First-principles data

Task: estimate the r2SCAN+rVV10 result for the reaction Ru(tmm)(CO)3 → Ru(tmm)(CO)2* + CO (Ru(tmm)(CO)3 = tricarbonyl(trimethylenemethane)ruthenium) at a full inhibitor layer of butanethiol (bound by BuSH + OH* → C4H9S* + H2O; 5.7 per nm²), less one molecule per cell, on OH-terminated wz-CoO(0001), 5.7 bridge-bonded OH per nm², a model for cobalt's native oxide (1.40 nm² supercell).
Answer: d_TS(Ru–O), reacting atoms 2.47 Å and d_TS(Ru–C), reacting atoms 2.76 Å

Q: What does transition-state theory on HSE06-D3(BJ)//r2SCAN+rVV10 give for the reaction N-H* + Hf(MeCp)2Me(OMe) → N-Hf(MeCp)2(OMe)* + CH4 (Hf(MeCp)2Me(OMe) = methoxo(methyl)bis(methylcyclopentadienyl)hafnium) on Si(100)-(2×1):NH2,H (one pair per dimer, NH2 confined to one side of the dimer row) (10 Pa gas pressure, 1.18 nm² cell) (remark: r2SCAN+rVV10 missed its lab check on sticking probabilities; crowded by its periodic images)?
A: The log10 of net reaction events per site per second at 150 °C, disregarding competing reactions is -6.5, the log10 of net reaction events per site per second at 250 °C, disregarding competing reactions is -6.1, the log10 of net reaction events per site per second at 350 °C, disregarding competing reactions is -5.7 and the log10 of net reaction events per site per second at 450 °C, disregarding competing reactions is -5.5.

Q: What does ωB97M-V//r2SCAN+rVV10 give for the reaction O-H* + HfCp(OMe)3 → O-Hf(C5H5)(OMe)2* + MeOH (HfCp(OMe)3 = (cyclopentadienyl)trimethoxohafnium) at a full inhibitor layer of aniline (bound by aniline + OH* → C6H6N* + H2O; 4.2 per nm²) on amorphous HfO2 with 6.7 OH per nm² (1.19 nm² cell) (remark: not checked against measurements; a surface atom is drawn up, over an unknown barrier; an unconfirmed saddle; one patch of a glass that a learned potential made)?
A: The transition-state energy relative to the separated reactants is 1.59 eV, the reaction barrier from the adsorbed state is 2.41 eV and the transition-state destabilization by the inhibitor (positive if raised), inhibited minus uninhibited surface at their respective best sites is 3.65 eV.

Task: estimate the transition-state theory on optB88-vdW//r2SCAN+rVV10 result for the reaction Ru(cymene)(chd) → Ru(cymene)* + chd* (Ru(cymene)(chd) = (1,3-cyclohexadiene)(p-cymene)ruthenium) at a full inhibitor layer of acetic acid (bound by AcOH → C2H3O2* + ½ H2; 5.6 per nm²) on bare TiN(100) surface (10 Pa gas pressure, 1.78 nm² cell) (remark: not checked against measurements; a surface atom is drawn up, over an unknown barrier; from a constrained structure, not a true saddle; its electronic state is in doubt; the final products' energy is unknown; the inhibitors move aside, over an unknown barrier; with estimated vibrations).
Answer: log10 of net reaction events per site per second at 150 °C, disregarding competing reactions -71.0, log10 of net reaction events per site per second at 250 °C, disregarding competing reactions -57.9 and log10 of net reaction events per site per second at 350 °C, disregarding competing reactions -49.0

Task: estimate the transition-state theory on rev-vdW-DF2//r2SCAN+rVV10 result for tris(acetylacetonato)iridium adsorbed on a full inhibitor layer of (dimethylamino)trimethylsilane (bound by SiMe3(NMe2) → SiC5H14N* + ½ H2; 1.9 per nm²), less one molecule per cell, on clean (0001) surface of ruthenium (1.57 nm² supercell) (remark: not checked against measurements; with estimated vibrations).
Answer: log10 of the molecular desorption rate constant in s⁻¹ at 150 °C 10.8

Q: What does transition-state theory on HSE06-D3(BJ)//r2SCAN+rVV10 give for the reaction O-H* + MoCl5 → O-MoCl4* + HCl at a full inhibitor layer of trimethoxy(propyl)silane (bound by Si(nPr)(OMe)3 + H* → SiC5H13O2* + CH4O; 1.6 per nm²) on a-Ta2O5 (4.7 OH/nm²) (10 Pa gas pressure, 1.27 nm² cell) (remark: not checked against measurements; one patch of a glass that a learned potential made; the slab has a lower form; with estimated vibrations)?
A: The Arrhenius E_a of the reaction from the adsorbed state at 400 °C is 1.31 eV, the log k (base 10, k in s⁻¹) for the surface reaction from the adsorbed state at 400 °C is 3.4 and the log10 of the reaction probability per impingement at T = 400 °C is -4.7.

Task: estimate the transition-state theory on rev-vdW-DF2//r2SCAN+rVV10 result for the reaction [C6H5O]* + Ru(EtCp)2 → EtCp* + [C6H5O]Ru(EtCp) (Ru(EtCp)2 = bis(ethylcyclopentadienyl)ruthenium) at a full inhibitor layer of phenol (bound by phenol → C6H5O* + H*; 1.7 per nm²) on amorphous Si3N4 surface with 4.3 NH2 nm⁻² and 4.3 NH nm⁻² (10 Pa gas pressure, 1.16 nm² cell) (remark: not checked against measurements; from a constrained structure, not a true saddle; its edge-sharing tetrahedra may be unusually reactive; one patch of a glass that a learned potential made; the slab has a lower form; with estimated vibrations).
Answer: log k (base 10, k in s⁻¹) for the surface reaction from the adsorbed state at 250 °C -39.0

Q: What does HSE06-D3(BJ)//r2SCAN+rVV10 give for the reaction RuCp2 → Ru(C5H5)* + C5H5* (opening one of the surface's Si-O bonds; RuCp2 = bis(cyclopentadienyl)ruthenium) on low-cristobalite SiO2(101) carrying 4.9 surface-bound Cl per nm² (1.63 nm² supercell) (remark: not checked against measurements; other bonds change too)?
A: The ΔE, separated reactants → adsorbed products is 5.23 eV.

Q: What does transition-state theory on rev-vdW-DF2//r2SCAN+rVV10 give for (cyclopentadienyl)trimethoxohafnium adsorbed on a full inhibitor layer of butanethiol (bound by BuSH → C4H9S* + ½ H2; 6.1 per nm²), less one molecule per cell, on clean (111) surface of copper (10 Pa gas pressure, 1.48 nm² cell) (remark: not checked against measurements; with estimated vibrations)?
A: The log10 θ_eq of the intact molecule at 250 °C, neglecting reactions is -8.9.

Task: estimate the r2SCAN+rVV10 result for HfCl4 adsorbed on a full inhibitor layer of phenylphosphonic acid (bound by PhPO3H2 → PC6H6O3* + ½ H2; 2.0 per nm²), less one molecule per cell, on clean (110) surface of tungsten (1.48 nm² supercell) (remark: not checked against measurements).
Answer: molecular ΔE_ads (negative for binding) -3.18 eV

Q: What does transition-state theory on HSE06-D3(BJ)//r2SCAN+rVV10 give for the reaction Ge-H* + RuO4 → Ge-(RuO4·H)* on Ge(100)-(2×1), with one H on each dimer atom (1.28 nm² cell, gas at 10 Pa) (remark: r2SCAN+rVV10 missed its lab check on sticking probabilities; a lower path may exist; an electron probably moves on adsorption; its electronic state is in doubt; the path was followed in a higher electronic state)?
A: The Arrhenius E_a of the reaction from the adsorbed state at 250 °C is 0.07 eV and the log k (base 10, k in s⁻¹) for the surface reaction from the adsorbed state at 250 °C is 11.9.

Task: estimate the transition-state theory on r2SCAN+rVV10 result for the reaction [C2H5O]* + HfCl4 → Cl* + [C2H5O]HfCl3 at a full inhibitor layer of ethanol (bound by EtOH + OH* → C2H5O* + H2O; 5.6 per nm²), less one molecule per cell, on native copper oxide modeled as Cu2O(100) with 5.6 bridging OH nm⁻² (10 Pa gas pressure, 1.43 nm² cell) (remark: not checked against measurements; from a constrained structure, not a true saddle; in the adsorbed product the ligand only bridges to the surface; other bonds change too; the top may be a constrained point on the way into the layer; with estimated vibrations).
Answer: log10 of net reaction events per site per second at 150 °C, disregarding competing reactions -0.3, log10 of net reaction events per site per second at 250 °C, disregarding competing reactions -0.3 and log10 of net reaction events per site per second at 350 °C, disregarding competing reactions -0.3

Task: estimate the transition-state theory on rev-vdW-DF2//r2SCAN+rVV10 result for the reaction Ru(acac)3 → RuC15H21O6* (in which its C bonds to the surface's O; Ru(acac)3 = tris(acetylacetonato)ruthenium) on hydroxylated monoclinic ZrO2(-111), with 4.5 bridging OH per nm² (1.33 nm² cell, gas at 10 Pa) (remark: this method missed its lab check on sticking probabilities; a lower, reacted state exists; crowded by its periodic images; the product can fall back, so it assumes a further step that takes 1 s).
Answer: log10 of net reaction events per site per second at 150 °C, disregarding competing reactions -6.1, log10 of net reaction events per site per second at 250 °C, disregarding competing reactions -8.5, log10 of net reaction events per site per second at 350 °C, disregarding competing reactions -10.0 and log10 of net reaction events per site per second at 450 °C, disregarding competing reactions -11.2

Task: estimate the optB88-vdW//r2SCAN+rVV10 result for the reaction [O]* + MoOF4 → F* + [O]MoOF3* at a full inhibitor layer of acetic acid (bound by AcOH → C2H3O* + O* + ½ H2; 3.9 per nm²) on bare Mo(110) (1.54 nm² cell) (remark: not checked against measurements; what leaves is a radical).
Answer: reaction energy to the fully separated products, referenced to the separated reactants 3.80 eV

Task: estimate the transition-state theory on r2SCAN+rVV10 result for the reaction O-H* + MoCl5 → O-MoCl4* + HCl at a full inhibitor layer of trimethoxy(phenyl)silane (bound by SiPh(OMe)3 + H* → SiC8H11O2* + CH4O; 1.8 per nm²), less one molecule per cell, on a-Al2O3 (7.2 OH/nm²) (10 Pa gas pressure, 1.11 nm² cell) (remark: not checked against measurements; one patch of a glass that a learned potential made; the slab has a lower form; with estimated vibrations).
Answer: Arrhenius E_a of the reaction from the adsorbed state at 400 °C 0.66 eV, log10 of the prefactor of the reaction from the adsorbed state in s⁻¹ at 400 °C 13.2, log k (base 10, k in s⁻¹) for the surface reaction from the adsorbed state at 400 °C 8.3, log10(k_rev/s⁻¹) at 400 °C 8.7 and log10 of the reaction probability per impingement at T = 400 °C 0.0

Task: estimate the rev-vdW-DF2//r2SCAN+rVV10 result for the reaction Ru(acac)2(CO)2 → Ru(acac)(CO)2* + acac* (Ru(acac)2(CO)2 = bis(acetylacetonato)dicarbonylruthenium) on bare Pt(111) (1.67 nm² cell) (remark: not checked against measurements; its electronic state is in doubt).
Answer: ΔE, separated reactants → adsorbed products -2.29 eV